When chalcopyrite LiAlTe2 is calculated with PBEsol, the cell volume per atom is 30 Å³ per atom. We ran PBEsol on the (0001) facet of Nb2WMo2 (R-3m, #166) (film 4.6 angstroms in thickness) and found that its E_vac − EF is 3.7 eV. We ran PET-MAD-S 1.6 (machine-learned potential) on CsRbZrF6 (P-3m1, #164) and found that its E_form is -3.7 eV per atom. When Al12Sb3PAs8 (Cm) is calculated with LDA (remark: doubtful: it includes the strain energy of another functional's geometry), the ΔE_mix vs. Imm2 Al3PAs2 and Imm2 Al3SbAs2 is 5.763 meV per atom. When the (110) surface of CoNi2Cu2 (I4/mmm) (6.9 Å film) is calculated with PBEsol, the avg. NN distance rNN is 2.389 Å, the distance between the top and bottom atomic planes of the slab is 5.240 Å and the minimum distance between any two atoms is 2.301 Å. We ran PBE on the (100) surface of Li2CaGeO4 (I-42m) (12.8 Å film) (remark: doubtful: it includes the strain energy of another functional's geometry) and found that its surface energy is 1.0 J m⁻². We ran vdW-DF-cx on the (110) surface of B2 FeCo (Pm-3m) (9.9 Å film) and found that its magnetic moment is 2.2 μ_B/atom. We ran PBE on Al substituting for Si (site 2 of 3) in Ge7Si3 (Cm, #8) (1/9 substitution) and found that its lattice constant a is 6.977 Å, its cell length b is 4.032 Å, its lattice parameter c is 16.49 Å, its mean dopant-site bond length (CN = 4) is 2.476 Å and its atomic volume change ΔΩ/Ω0 is 0.755 %. When S substituting for As (site 3 of 3) in Al6PAs3Sb2 (P1, #1) (1/6 substitution) is calculated with PBE, the substitutional energy is 0.3 eV. When CsPbBrCl2 (P4/mmm, #123) is calculated with LDA, the direction-averaged hole mass mh (harmonic mean) is 0.130 mₑ, the G_Hill is 10.11 GPa, the Young's modulus E in the Hill approximation is 27.08 GPa, the highest Γ-point phonon frequency of the simulation cell is 152.8 cm-1 and the polycrystalline Poisson's ratio ν (Hill average) is 0.340. We ran MS2 on the (1 0 0) facet of NaAlGe (P4/nmm, #129) (film 6.3 angstroms in thickness) and found that its D(E) averaged from about 0.2 eV below to about 0.2 eV above EF is 0.302 states/eV per atom. We ran PBE on P substituting for N in Hf2ZrCN (R3m, #160) (1/7 substitution) and found that its substitutional energy is 2.0 eV. We ran PBEsol on Pb substituting for Sb in a sheet of InSbTe3 (25% Pb doping) (remark: doubtful) and found that its E_vac − EF is 4.9 eV. We ran PBEsol on B1 HoN and found that its mean Fermi speed is 0.583 10⁵ m/s and its maximum local spin moment is 3.844 Bohr magnetons. Measurements on it find an ordered moment of 8.9 μB (rock salt, for Ho). We ran r2SCAN on Ir3Te2Se4 (Cm, #8) and found that its E_form is -0.4 eV per atom. We ran LDA on the (0 0 1) facet of beta-tin Si (film 5.3 angstroms in thickness) and found that its surface energy is 0.9 J m⁻². When Si (Fd-3m) is measured, the surface energy is 1.23 J/m² ({111} implied). We ran PBE on the (11-20) facet of ZrWC (P3m1, #156) (film 7.8 angstroms in thickness) and found that its calculated E_gap is 0.0 eV. We ran LDA on Sn3PbSe4 (Pm-3m) (remark: doubtful: it includes the strain energy of another functional's geometry) and found that its ΔE_mix vs. Fm-3m PbSe and Fm-3m SnSe is 2.533 meV per atom. When In4AlGa3S3Se5 (Pm, #6) is calculated with PET-OMAD-S+D3(BJ) (machine-learned potential), the cell volume per atom is 24 Å³ per atom. We ran PET-OMat-S (machine-learned potential) on a neutral Mo vacancy defect in WMo2Si6 (C222, #21) (36 atoms per supercell, pure elements as reference) and found that its E_f is 2.9 eV. When Sb substituting for Te (site 3 of 4) in MoSTe (P3m1, #156) (1/12 substitution) is calculated with PBE+D3(BJ), the lattice constant a is 3.312 Å, the lattice parameter c is 25.73 Å, the mean dopant-site bond length (CN = 3) is 2.796 Å and the atomic volume change ΔΩ/Ω0 is -0.254 %. We ran PBE on the (0 0 1) facet of alpha-Sn (Fd-3m, #227) (H-terminated 19.9 Å slab) and found that its film thickness t between the outermost non-hydrogen atom centers is 18.14 Å and its minimum pair distance r_min (H atoms omitted) is 2.849 Å. We ran vdW-DF-C09 on the (111) surface of LaIn3 (Pm-3m) (5.5 Å film) (remark: doubtful: it includes the strain energy of another functional's geometry) and found that its surface energy is 0.9 J m⁻². When AlInGa2Cu2O8 (Pm, #6) is calculated with r2SCAN, the magnetic moment is 0.1 μ_B/atom.